According to LDA, Mg₄CuO₅ (space group I4/mmm, tetragonal) (remark: doubtful: the run may have ended in a false, metastable or unconverged electronic or spin state) has a net magnetic moment of 0.00 μB per atom. At the SOGGA11 level, Ti4Cu2Al3Pt (space group Amm2) shows a net magnetic moment of 0.04 μB per atom. According to HSEsol, the (112̄0) surface plane of RhCoPt₂ (space group R3̄m, rhombohedral) (8.1 Å film) has a net magnetic moment of 1.16 μB per atom. At the r2SCAN level, the (10-10) surface of TiCoAl (space group P-62m) (19.9 Å film) (remark: doubtful: the cells may differ in a second way, such as a distortion that only some of them made, so their differences needn't come from the stated change) shows a net magnetic moment of 0.15 μB per atom. At the PBEsol level, the (110) surface plane of MoMnAs (space group F4̄3m, cubic) (9.9 Å film) shows a net magnetic moment of 0.17 μB per atom. At the PBEsol level, Rh5CoAl4 (space group P4/mmm) shows a net magnetic moment of 0.29 μB per atom. According to HSE06+D3(BJ), Zr₂VSe₆ (space group C2/m, monoclinic) (remark: doubtful: the cells may be in different spin or electronic states, so their differences needn't come from the stated change) has a net magnetic moment of 0.11 μB per atom. At the optPBE-vdW level, Cs2KMoBr4Cl2 (space group I4/mmm) shows a net magnetic moment of 0.30 μB per atom.